DFT results

## α-cristobalite SiO₂(101) slab bearing 4.9 single silanols (≡Si-OH) per square nanometer of surface, band of the antisymmetric Ir-C stretch of CH bonded to two C and Ir (mixed with the rock of CH2 bonded to two C; the lower in wavenumber of 2 such; one mode per cell) at the reacting site after the step O-H* + Ir(EtCp)(cod) → O-Ir(cod)* + EtCpH (cod = 1,5-cyclooctadiene), cell area 1.6 nm²
r2SCAN+rVV10 results
remark: such values missed their lab check in r2SCAN+rVV10; the product may have lower forms
ω_harm: 433 cm-1
vibrational wavenumber in the harmonic approximation with hydrogen exchanged for deuterium: 391 cm-1